DFT results

r2SCAN gives Te_Cl in elpasolite cesium sodium lanthanum chloride (space group Fm-3m) (1 in 18) a lattice constant a of 11.09 Å, a mean distance from the doped site to its 2 nearest neighbours of 3.107 Å and a change in volume per atom of 2.921 %. r2SCAN predicts that Zr_Ti in TiNb2 (space group I4/mmm) (1 in 9) has a lattice constant a of 3.321 Å, a lattice constant c of 9.758 Å, a mean distance from the doped site to its 14 nearest neighbours of 3.114 Å and a change in volume per atom of 1.339 %.